Simulation summary

compound & symmetry & case & theory & remark & isotropic ⁸⁹Y hyperfine coupling a [MHz] & axial ⁸⁹Y hyperfine coupling b (A∥ = a + 2b) [MHz] \\
\hline
bixbyite Y$_{2}$O$_{3}$ & - & F–Hf complex (F$_{O}$–Hf$_{Y}$), charge -2, spin 1, on the Y site with 6 O at a mean 2.28 Å, about C1 symmetry, nucleus: Y with 6 O at 2.24 to 2.39 Å, 3.79 Å from the atom with the most spin & r2SCAN on HSE06 geometries & hardly checked against measurements for such a metal; the orbital term is left out, and may be large; the isotropic part lacks core polarization & -9.60 & -1.59 \\
monoclinic HfO$_{2}$ & - & Y–Zr complex (Y$_{Hf}$–Zr$_{Hf}$), charge +1, spin 1, about C1 symmetry, nucleus: Y with 7 O at 2.16 to 2.37 Å, part of the defect, 2.37 Å from the atom with the most spin & PBEsol on HSE06 geometries & the isotropic part lacks core polarization & 2.01 & 0.15 \\
alpha-Al$_{2}$O$_{3}$ & R-3c, rhombohedral & Y–Y complex (Y$_{Al}$–Y$_{Al}$), charge -1, spin 1/2, about C1 symmetry, nucleus: Y with 7 O at 2.08 to 3.05 Å, part of the defect and with the most spin & DD-PBE0 on HSE06 geometries & hardly checked against measurements for such a metal; the orbital term is left out, and may be large; the isotropic part lacks core polarization & -84.3 & -7.60 \\
anatase (TiO$_{2}$) & - & N–Y complex (N$_{O}$–Y$_{Ti}$), charge +1, spin 1/2, about Cs symmetry, nucleus: Y with 5 O at 2.12 to 2.26 Å and 1 N at 2.42 Å, part of the defect, 2.42 Å from the atom with the most spin & r2SCAN on HSE06 geometries & the isotropic part lacks core polarization & 5.69 & -0.61 \\